First-principles data

| crystal | space group | system | method | remark | energy relative to the ferromagnetic start [meV per Mn atom] |
|---|---|---|---|---|---|
| rhodochrosite (MnCO3) | R-3c | no spin | PBE | - | 1986 |
| Cd3MnAs2I2 | P3m1 | NM calculation | r²SCAN | doubtful: it includes the strain energy of another functional's geometry | 3414 |